First-principles data

We ran HSE06 on W on C's site in C (Fd-3m) (charge 0, spin 1, about Td symmetry, nucleus: C with 4 C at 1.54 Å, 3.57 Å from the atom with the most spin, mean of 6 alike) and found that its isotropic ¹³C hyperfine coupling constant is 0.01 MHz, its anisotropic ¹³C HFC A_aniso (A∥ = A_iso + 2A_aniso) is 0.44 MHz and its Voronoi atomic spin population ρ is 0.000 electrons.
When Si_{i} in 4H-SiC (4H polytype, charge +1, spin 1/2, about C1 symmetry, nucleus: C with 4 Si at 1.82 to 1.89 Å, 3.71 Å from the atom with the most spin) is calculated with HSE06 (remark: this charge is never the stable one; probably depends on the cell's size; sensitive to the k-mesh), the isotropic ¹³C hyperfine coupling constant is 42.8 MHz, the anisotropic ¹³C HFC A_aniso (A∥ = A_iso + 2A_aniso) is 0.40 MHz, the Voronoi atomic spin population ρ is 0.011 electrons, the s contribution to the site's PAW-sphere spin magnetisation is 0.005 electrons and the integrated p spin density inside the atomic PAW sphere is -0.002 electrons.